Simulation summary

| compound | symmetry | functional | result |
|---|---|---|---|
| ScNi3Al2 | P6/mmm | DFT (r2SCAN) | imaginary part of the interband dielectric function at 0.5 eV 64; imaginary part of the interband dielectric function at 0.75 eV 40; imaginary part of the interband dielectric function at 1 eV 29; imaginary part of the interband dielectric function at 1.25 eV 23; imaginary part of the interband dielectric function at 1.5 eV 21; imaginary part of the interband dielectric function at 2 eV 12 |
| NdCu2Ge2 | I4/mmm | DFT (r2SCAN) | imaginary part of the interband dielectric function at 3 eV 13; imaginary part of the interband dielectric function at 5 eV 9.8 |